Calculated properties

[r2SCAN+rVV10] CrSiTeO8 (space group C222_1, no. 20): computed VBM–CBM gap = 2.35 eV
[HSE06 hybrid DFT] InHgMgCuTe4 (space group I-4, no. 82): ΔEf = -0.54 eV/atom
[r2SCAN meta-GGA] platinum germanide Pt4Ge3 (space group I-43d, no. 220): rigidity modulus = 16.7 GPa, Young's modulus = 47.3 GPa
[r2SCAN+rVV10] cesium scandium indium telluride Cs2Sc15In15Te32 (space group R-3m, no. 166): average volume per atom = 30.9 A^3/atom